tetragonal Sc2Si2Zr (P4/mbm); r2SCAN meta-GGA; largest local spin moment inside an integration sphere 0.27 μ_B; average spin splitting within 1 eV below the valence band maximum 0.014 eV; splitting between spin-up and spin-down bands averaged over the bottom 1 eV of empty states 0.037 eV; maximum current spin polarization 0.0 %; energy of the most stable non-altermagnetic spin configuration with respect to the most stable altermagnetic one 3.3 meV per magnetic atom
SrIn2CrF8 (P-1); r²SCAN+U; distance to the convex hull 79 meV atom⁻¹; mass density 4.79 g/cm^3
ZnIrSbO6 (P42nm); HSE06 hybrid DFT; calculated E_g^dir 1.85 eV
MgNi4Zn3 (P4/mmm); r2SCAN meta-GGA; 3d-projected electron count per Ni site in the occupied bands 9.1; band center ε_3d − E_F of occupied Ni states -1.74 eV; 3d-projected electron count per Zn site in the occupied bands 10; band center ε_3d − E_F of occupied Zn states -7.38 eV
hexagonal La3Pd2RhSn3 (P-62m); r2SCAN meta-GGA; electric field gradient (EFG) V_zz at palladium nuclei 19.2 ×10²¹ V/m²; η of the EFG at Pd 0.00; Pd quadrupolar coupling constant C_Q (absolute value) 306 MHz; highest-frequency Pd NQR line 91.8 MHz; electric field gradient (EFG) V_zz at tin nuclei 9.96 ×10²¹ V/m²; η of the EFG at Sn 0.66
orthorhombic In2La (Imma); r2SCAN meta-GGA; In quadrupolar coupling constant C_Q (absolute value) 139 MHz; highest-frequency In NQR line 23.1 MHz
orthorhombic GaMn2NaSe4 (Pmn2_1); r2SCAN meta-GGA; average manganese spin moment with its induced spin polarisation included 4.89 μ_B
trigonal Br3La4S2 (P-3m1); r²SCAN+rVV10; mean Bader effective charge Q_B of La 1.47 e; mean Bader effective charge Q_B of S -1.71 e; mean Bader effective charge Q_B of Br -0.82 e
tetragonal CuFe2Ir9 (P4/mmm); r²SCAN + spin-orbit coupling; magnetocrystalline anisotropy constant 3.72 MJ/m³; E_MAE 1.9 meV per magnetic atom
hexagonal Ag3Ca3Pd2 (P-62m); r2SCAN meta-GGA; 4d-projected electron count per Pd site in the occupied bands 9.7; band center ε_4d − E_F of occupied Pd states -2.76 eV; 4d-projected electron count per Ag site in the occupied bands 9.9; band center ε_4d − E_F of occupied Ag states -4.90 eV
C8H10O4 (P-1); r²SCAN + spin-orbit coupling; spin-orbit-induced spin splitting in the valence band 0.00 meV; k-linear spin-splitting coefficient of the valence band 0.00 eV Å; conduction-band spin splitting Δ_c 0.00 meV; conduction-band spin-splitting coefficient α 0.00 eV Å
tetragonal HfRh2Sc (P4/mmm); r2SCAN meta-GGA; (ρλ)_max (worst transport axis) 13.9 ×10⁻¹⁶ Ω m²
monoclinic BiGaIn2 (P2_1/m); r²SCAN+rVV10; (ρλ)_max (worst transport axis) 13.1 ×10⁻¹⁶ Ω m²
rhombohedral AsCa2Pd3 (R-3m); r2SCAN meta-GGA; interband ε_2 at 0.5 eV 65; interband ε_2 at 0.75 eV 50; interband ε_2 at 1 eV 38; interband ε_2 at 1.25 eV 24; interband ε_2 at 1.5 eV 16; interband ε_2 at 2 eV 11
rhombohedral CuF6Mn (R-3); r²SCAN+U; band-gap shift per unit pressure 29.9 meV/GPa; calculated band gap volume deformation potential -1.07 eV; calculated direct band gap deformation potential ∂E_g,dir/∂ln V -0.23 eV; log-log slope of magnetic moment versus volume 0.08; bulk modulus B 35.9 GPa
tetragonal Co3In16La4 (P4/mmm); r2SCAN meta-GGA; mean Bader effective charge Q_B of La 1.26 e; mean Bader effective charge Q_B of Co -0.44 e; mean Bader effective charge Q_B of In -0.23 e